Simulation summary

According to WC, W4TaN5 in P-6m2 has an atomic volume of 10.2 Å3/atom.